crystal & symmetry & case & functional & remark & result \\
\hline
clean W(110) surface & - & (cyclopentadienyl)tris(dimethylamido)hafnium adsorbed on a full inhibitor layer of ethanethiol (bound by EtSH → C2H5S* + ½ H2; 6.1 per nm²), 1.48 nm² cell, gas at 10 Pa & transition-state theory on optB88-vdW//r2SCAN+rVV10 & not checked against measurements; with estimated vibrations & lg θ$_{eq}$ for molecular adsorption at 250 °C, with no reactions considered -10.5 \\
α-quartz SiO$_2$ & P3$_2$21 & iron interstitial defect, net spin 3 μB at charge -1 and 2 μB at charge -2, in a metastable form at charge -2 & DD-r2SCAN & - & ΔQ (-1/-2) 12.24 amu^½ Å; maximum atomic displacement between charge states -1 and -2 0.85 Å \\
H guest atoms at the symmetric (10$\bar{1}$1)[1$\bar{2}$10] tilt boundary of hcp Ru & - & interstitial, 1.52 solute atoms per nm² & r2SCAN + Landauer transport & this method missed its lab check on pure metals' clean boundaries & solute-induced increase in specific grain boundary resistance 0.013 fΩ m²; AR 0.296 fΩ m²; 1 − T̄ (T̄ = mean electron transmission probability) 32.5 %; area-normalised Landauer conductance, G/A 1.096 ×10¹⁵ S/m² \\
beta-Si$_3$N$_4$ & - & chromium at the silicon position, charge -2, spin 2, about Cs symmetry, nucleus: N with 2 Si at 1.66 Å and 1 Cr at 1.96 Å, 1.96 Å from the atom with the most spin & DD-PBE0 on HSE06 geometries & - & isotropic part of the nitrogen-14 hyperfine tensor -3.09 MHz; ¹⁴N anisotropic hyperfine constant b (A∥ = a + 2b) 0.40 MHz; atomic spin population (Voronoi partitioning) 0.062 electrons \\
O interstitial in amorphous In-Ga-Zn-O (In:Ga:Zn = 5:1:3) & - & at a site where it rests at charge 0 as a peroxide ion, with O bonded to Ga at 1.92 Å, In at 2.46 Å, In at 2.61 Å, and O bonded to Zn at 2.11 Å, In at 2.15 Å, Fermi level at the conduction band minimum, against ½O2 & r²SCAN & a learned potential made the glass; not checked against measurements, and a related check on crystals missed; one site in one model & ΔE$_f$ (charge 0) 0.92 eV; ΔE$_f$ (charge -2) -0.43 eV \\
interstitial O in amorphous In-Ga-Zn oxide (In:Ga:Zn = 3:2:1) & - & at a site where it rests at charge 0 as a peroxide ion, with O bonded to In at 2.11 Å, In at 2.34 Å, In at 2.56 Å, and O bonded to In at 2.17 Å, In at 2.26 Å, In at 2.31 Å, Fermi level at the conduction band minimum, against ½O2 & r²SCAN & a learned potential made the glass; not checked against measurements, and a related check on crystals missed; one site in one model; includes a lasting rearrangement of the glass & ΔE$_f$ (charge -2) -0.71 eV \\
CH$_3$O-covered Si-terminated TaSi$_2$(10$\bar{1}$2) & - & 1.53 nm² cell & RPBE//rev-vdW-DF2 & not checked against measurements; the surface itself rearranges & average formation energy ΔE$_{form}$ per adsorbed species at 9.2 adsorbates/nm², with gaseous CH$_4$, H$_2$O and H$_2$ as references 1.15 eV \\
gas-phase dissociation SiEt(NMe2)2 → Si(NMe2)2 + C2H5 & - & - & PBE0-D3(BJ)//ωB97X-D3(BJ) & not checked against measurements & bond dissociation energy D_0 1.66 eV \\
amorphous In-Ga-Zn-O (In:Ga:Zn = 10:1:1) & - & O atom (bonded to 2 In and 1 Zn; 2.85 Å from the defect) at interstitial H (charge -1; as H on metal; nearest metals In at 1.9 Å, In at 1.9 Å, In at 2.4 Å, Zn at 2.7 Å and In at 3.0 Å) & LAK on r2SCAN geometries & such values missed their lab check; a learned potential made the glass; usually not the lowest form at this charge & ¹⁷O quadrupolar coupling constant C_Q 3.76 MHz \\
TiO$_2$ in the rutile structure with Si occupying 1 of the Ti sites in 8 formula units & - & (101) film clamped to the lattice of RuO2, space group P-1, the ideal rutile cell's axes, single domain at 0 K and fixed strain & GGA-PBEsol & the same calculation in r2SCAN+rVV10 missed its lab check; undoped rutile TiO2 comes out much too soft & mean zero-frequency dielectric permittivity ε(0) 105; out-of-plane static κ 126; ε$_s$ along a 93.2; static relative permittivity along the b axis 79.6; c-axis static dielectric constant 141 \\
reaction AlCpI2* → AlCpI* + I* on Al/Rh-terminated RhAl(110) & - & - & RPBE//rev-vdW-DF2 & this method puts whole depositions too far uphill & reaction energy relative to isolated adsorbed species, without coadsorbate interactions -0.78 eV \\
clean TiN(100) & - & tricarbonyl(trimethylenemethane)ruthenium adsorbed on a full inhibitor layer of trichloro(propyl)silane (bound by Si(nPr)Cl3 → SiC3H7Cl2* + Cl*; 1.7 per nm²), 1.78 nm² cell & transition-state theory on rev-vdW-DF2//r2SCAN+rVV10 & not checked against measurements; with estimated vibrations & Arrhenius E$_a$ for molecular desorption at 250 °C 0.90 eV; log10 of the rate constant for non-dissociative desorption in s⁻¹ at 150 °C 8.6; log10 of the rate constant for non-dissociative desorption in s⁻¹ at 250 °C 10.6; log10 of the rate constant for non-dissociative desorption in s⁻¹ at 350 °C 12.0 \\
monolayer H-terminated Si(111) (one H per top Si atom) after adsorbing 1.7 HF molecules per nm² & - & 1.15 nm² cell & r2SCAN+rVV10 & a rebuilt layer, which a real surface needn't reach; from a provisional projection & mean H-Si ICOHP for added hydrogen bonded to 1 Si -6.25 eV; average H–Si ICOBI of added H atoms coordinated to 1 Si 0.91 \\
monoclinic Ga$_2$O$_3$ & - & chlorine interstitial defect & DD-RSH-CAM & a lower state may be missing; the host's gap may be too wide; this method missed its lab check & E(-/+) - E$_{VBM}$ 3.85 eV; E$_{CBM}$ - E(-/+) 1.89 eV \\
SiBrCl$_3$ on the Si/Ti-terminated C54 TiSi$_2$(131) surface (a < b < c setting) & - & - & detailed balance with unit sticking on r2SCAN+rVV10//rev-vdW-DF2 & the same calculation in rev-vdW-DF2 missed its lab check on binding energies & log10 of the rate constant for desorption in s⁻¹ at 200 °C 7.1; log10 of the rate constant for desorption in s⁻¹ at 300 °C 8.6; log10 of the rate constant for desorption in s⁻¹ at 400 °C 9.7 \\
polar o-phase (Pca21) HfO$_2$ (100) film with 4 layers of metal ions and vacuum on both sides & - & polar axis c, with 2 × (O replaced by 2 F) on each face per 25 Å² cell & one-shot HSE06 on r2SCAN+rVV10 orbitals and geometries & this method missed its lab check; the k-mesh can miss a band edge & ionisation potential from the bulk valence band maximum averaged over the two faces 10.24 eV \\